Mg2Pd8Pt3 [P-1, no. 2] | DFT (r2SCAN) (remark: metallic, and in good metals electrons carry most of the heat) | ratio of bulk to shear moduli (K/G) 3.10 | longitudinal sound velocity 4.47 km s⁻¹ | shear-wave speed c_s 2.12 km s⁻¹ | average acoustic velocity 2.39 km s⁻¹ | θ_D 288 K | minimum phonon thermal conductivity 0.79 W m⁻¹ K⁻¹
Au3SnBi3 [R-3, no. 148] | r2SCAN+rVV10 | volume-normalized absorption cross section of a small nanosphere in water (400–700 nm) 12 μm²/μm³ | volume-normalized absorption cross section of a small nanosphere in water (700–1350 nm) 3.3 μm²/μm³
Rh5GeSi2 [Pbam, no. 55] | DFT (r2SCAN) | ω_p 2.69 eV | root-mean-square Fermi velocity 2.62 ×10⁵ m/s | ρ_0λ product 19.6 ×10⁻¹⁶ Ω m² | ω_p,min 2.12 eV | Drude plasma energy (maximum over directions) 2.96 eV | best-axis ρλ 16.4 ×10⁻¹⁶ Ω m²
MnP2S6 [C2/c, no. 15] | DFT (r2SCAN) | formation energy relative to the convex hull 63 meV per atom | cohesive energy per atom 3.48 eV per atom | mass density 2.51 g/cm^3
SeO2 [P42/mbc, no. 135] | r2SCAN+rVV10 | dE_g/dP 20.7 meV/GPa | computed volumetric deformation potential of the energy gap -0.59 eV | computed derivative of the smallest direct gap with respect to ln V 1.50 eV | bulk modulus −V(∂P/∂V) 28.4 GPa
La2Ni3CuSb4 [P-4m2, no. 115] | DFT (r2SCAN) | ω_p 3.19 eV | root-mean-square Fermi velocity 5.00 ×10⁵ m/s | ρ_0λ product 26.0 ×10⁻¹⁶ Ω m² | ω_p,min 2.78 eV | Drude plasma energy (maximum over directions) 3.38 eV | best-axis ρλ 22.8 ×10⁻¹⁶ Ω m²
Sc2Mg2Ti [I4/mmm, no. 139] | DFT (r2SCAN) | Sc–Ti nearest-neighbor distance 3.03 Å | d_NN(Mg–Mg) 3.11 Å
AgGaCl4 [P-42c] | hybrid DFT (HSE06) | computed VBM–CBM gap 4.64 eV
Al2TeS4 [I4/m] | r2SCAN with spin–orbit coupling | electronic band gap at the r2SCAN+SOC level 1.93 eV
Hf2TaAlB8 [P6/mmm] | DFT (r2SCAN) | formation enthalpy -0.69 eV per atom
SrPd2Ge [P63/mmc, no. 194] | DFT (r2SCAN) | lightness in the CIE L*a*b* color space 76 | a* coordinate in CIELAB color space 3 | CIELAB b* (+ yellow, − blue) 7 | CIE 1976 a,b chroma 8
C16H14OS [Pc, no. 7] | hybrid DFT (HSE06) | computed VBM–CBM gap 4.27 eV
Cs2Cd2Te2S [C2/m, no. 12] | r2SCAN+rVV10 | second-order elastic constant C46 1.1 GPa
ordered Cs0.5K1.5CuAs [Pm, no. 6] | hybrid DFT (HSE06) | computed lowest direct bandgap 1.57 eV | computed E_gap with SO coupling 1.57 eV
PdCu5Au2 [I4/mmm, no. 139] | DFT (r2SCAN) | bulk modulus 166 GPa
Ba2RhTaO6 [P63/mmc, no. 194] | DFT (r2SCAN) | mean Bader atomic volume of barium 21.6 Å^3 | mean Bader atomic volume of rhodium 11.5 Å^3 | mean Bader atomic volume of tantalum 9.0 Å^3 | mean Bader atomic volume of oxygen 12.3 Å^3
Zr2Co [I4/mcm, no. 140] | DFT (r2SCAN) | Re(ε) at 633 nm -3.9 | ε_2 at 633 nm 26
ZrRhIrAl [F-43m, no. 216] | DFT (r2SCAN) | interband imaginary permittivity ε″ at 3 eV 12 | interband imaginary permittivity ε″ at 5 eV 15
Ag7NbS6 [P1] | DFT (r2SCAN) | 4d-projected electron count per Ag site in the occupied bands 9.8 | normalized first moment of the occupied Ag 4d projected density of states about the VBM -3.50 eV | 4d-projected electron count per Nb site in the occupied bands 3.9 | 3p-projected electron count per S site in the occupied bands 4.7 | normalized first moment of the occupied S 3p projected density of states about the VBM -2.88 eV
SrNiRhSb2 [P4/nmm] | DFT (r2SCAN) | ω_p 4.39 eV | root-mean-square Fermi velocity 5.53 ×10⁵ m/s | ρ_0λ product 14.9 ×10⁻¹⁶ Ω m² | ω_p,min 2.98 eV | Drude plasma energy (maximum over directions) 4.94 eV | best-axis ρλ 11.7 ×10⁻¹⁶ Ω m²
Ti3NbZn8 [P3m1] | DFT (r2SCAN) | second-order elastic constant C11 235 GPa | second-order elastic constant C12 71.5 GPa | second-order elastic constant C13 72.9 GPa | second-order elastic constant C33 236 GPa | second-order elastic constant C44 77.8 GPa | second-order elastic constant C14 -3.3 GPa
Mo2OF8 [C2/m, no. 12] | r2SCAN+U+rVV10 (remark: elastically unstable) | mass density 3.66 g/cm^3
La2Sc3In4 [P21/c, no. 14] | DFT (r2SCAN) | formation enthalpy -0.57 eV per atom
Pd5PtBi2 [Pbam, no. 55] | DFT (r2SCAN) | reflectance at a wavelength of 450 nm 63 % | reflectance at a wavelength of 550 nm 65 % | reflectance at a wavelength of 633 nm 67 % | reflectance at a wavelength of 650 nm 66 %